Computed values

Calculations on La4Pd3Ga in Pmm2 with DFT (r2SCAN) yield a plasma energy ħω_p of 2.99 eV, a vF,rms of 3.52 ×10⁵ m/s, a ρ0λ product of 21.1 ×10⁻¹⁶ Ω m², a lowest Drude plasma frequency of 2.07 eV, a highest plasma frequency ωp in any direction of 3.39 eV and a figure of merit ρλ along the optimal transport axis of 16.9 ×10⁻¹⁶ Ω m². Calculations on PaH2Te in Pmmn with DFT (r2SCAN) yield an average partial charge on protactinium by Bader partitioning of 1.98 e, an average partial charge on hydrogen by Bader partitioning of -0.56 e and an average partial charge on tellurium by Bader partitioning of -0.85 e. With r2SCAN+U, we obtain for FeP4O12 in P-1 a V/N of 13.8 Å³/atom. With DFT (r2SCAN), we obtain for CaLa2Au3 in Cmmm an imaginary part of the interband dielectric function at 0.5 eV of 61, an imaginary part of the interband dielectric function at 0.75 eV of 40, an imaginary part of the interband dielectric function at 1 eV of 26, an imaginary part of the interband dielectric function at 1.25 eV of 17, an imaginary part of the interband dielectric function at 1.5 eV of 13 and an imaginary part of the interband dielectric function at 2 eV of 13.